Simulation summary

Compound  Symmetry  Functional  Result
Rb2CePaTe4  #10  r²SCAN+rVV10  protactinium 5f occupation number per atom 1.9; occupied Pa 5f band center relative to the Fermi level -0.69 eV; tellurium 5s occupation number per atom 1.7; occupied Te 5s band center relative to the Fermi level -11.50 eV; tellurium 5p occupation number per atom 4.7; occupied Te 5p band center relative to the Fermi level -3.17 eV
Sr2NiScPO3  #129  r2SCAN meta-GGA  oxygen 2p occupation number per atom 5.2; occupied O 2p band center relative to the Fermi level -3.98 eV
Ca3Ag4Bi4  Immm  r²SCAN+rVV10  silver 4d occupation number per atom 9.9; occupied Ag 4d band center relative to the Fermi level -5.23 eV; bismuth 6s occupation number per atom 1.8; occupied Bi 6s band center relative to the Fermi level -11.43 eV; bismuth 6p occupation number per atom 4.3; occupied Bi 6p band center relative to the Fermi level -2.81 eV
Na7O2I3  #139  r2SCAN meta-GGA  oxygen 2p occupation number per atom 5.4; centroid of the occupied O 2p PDOS (E_VBM = 0) -0.24 eV; iodine 5p occupation number per atom 5.7; centroid of the occupied I 5p PDOS (E_VBM = 0) -2.72 eV
TaNb14Sn  #123  r2SCAN meta-GGA  tantalum 5d occupation number per atom 3.9; occupied Ta 5d band center relative to the Fermi level -1.76 eV; niobium 4d occupation number per atom 4.2; occupied Nb 4d band center relative to the Fermi level -1.73 eV; tin 5s occupation number per atom 1.2; occupied Sn 5s band center relative to the Fermi level -8.53 eV
titanium diarsenide  #62  r2SCAN meta-GGA  titanium 3d occupation number per atom 3.0; occupied Ti 3d band center relative to the Fermi level -2.48 eV; arsenic 4s occupation number per atom 1.7; occupied As 4s band center relative to the Fermi level -11.44 eV; arsenic 4p occupation number per atom 3.5; occupied As 4p band center relative to the Fermi level -3.99 eV
YCu2GaAl  #44  r2SCAN meta-GGA  gallium 4p occupation number per atom 2.6; occupied Ga 4p band center relative to the Fermi level -2.76 eV; aluminum 3p occupation number per atom 2.5; occupied Al 3p band center relative to the Fermi level -3.11 eV
SrAuZn2Al  Imm2  r2SCAN meta-GGA  gold 5d occupation number per atom 9.7; occupied Au 5d band center relative to the Fermi level -5.08 eV; zinc 3d occupation number per atom 10; occupied Zn 3d band center relative to the Fermi level -7.43 eV; aluminum 3p occupation number per atom 3.1; occupied Al 3p band center relative to the Fermi level -2.70 eV
InSn4Te5  R-3m  r²SCAN+rVV10  indium 5s occupation number per atom 1.5; occupied In 5s band center relative to the Fermi level -4.40 eV; indium 5p occupation number per atom 1.5; tin 5s occupation number per atom 1.9; occupied Sn 5s band center relative to the Fermi level -6.37 eV; tin 5p occupation number per atom 2.0
BaCuInS3  #63  r2SCAN meta-GGA  indium 5p occupation number per atom 1.6; sulfur 3p occupation number per atom 5.0; centroid of the occupied S 3p PDOS (E_VBM = 0) -3.01 eV
K2CrHf2S6  #12  r2SCAN meta-GGA  potassium 3p occupation number per atom 6.0; centroid of the occupied K 3p PDOS (E_VBM = 0) -15.09 eV; chromium 3d occupation number per atom 4.7; centroid of the occupied Cr 3d PDOS (E_VBM = 0) -2.30 eV; hafnium 5d occupation number per atom 2.6; sulfur 3p occupation number per atom 4.8
Y2FeIr2  #71  r2SCAN meta-GGA  yttrium 4d occupation number per atom 2.0; occupied Y 4d band center relative to the Fermi level -2.70 eV; iron 3d occupation number per atom 6.5; occupied Fe 3d band center relative to the Fermi level -3.13 eV; iridium 5d occupation number per atom 8.1; occupied Ir 5d band center relative to the Fermi level -2.85 eV